With r2SCAN meta-GGA, we obtain for LaUS₂ (P4/nmm) an E_form of -2.06 eV/atom.
Calculations on Tl₂Bi₄PtO₈ (P-1) with HSE06+D3 yield an E_form of -0.89 eV/atom.
Calculations on Fe₃Ni₄Sb₄ (P-43m) with r2SCAN meta-GGA yield an E_form of -0.07 eV/atom.
Calculations on Fe3Pt2Ga (Immm) with r2SCAN meta-GGA yield an E_form of -0.33 eV/atom.
With r2SCAN meta-GGA, we obtain for NaMn3Ti2Ta2O12 (P-1) an E_form of -2.74 eV/atom.
Calculations on vysotskite (palladium sulfide) with r2SCAN meta-GGA yield an E_form of -0.47 eV/atom. In the lab, it shows a formation enthalpy of -75 kJ/mol.
Calculations on MgTiN₂ (R-3m) with r2SCAN meta-GGA yield an E_form of -1.56 eV/atom.
Calculations on Bi₂Si₄O₁₁ (P4₂/m) with r2SCAN meta-GGA yield an E_form of -2.48 eV/atom.